Calculated properties

With r2SCAN+rVV10, we obtain for the reaction Hf(MeCp)2Me2 → Hf(MeCp)2Me* + Me* (Hf(MeCp)2Me2 = dimethylbis(methylcyclopentadienyl)hafnium) on bare Pt(111) (1.07 nm² cell) (remark: its electronic state is in doubt) a partial charge of the reacting Pt atom at the transition state from Bader analysis of 0.03 e, a partial charge of the reacting Hf atom at the transition state from Bader analysis of 2.11 e and a partial charge of the reacting C atom at the transition state from Bader analysis of -0.23 e.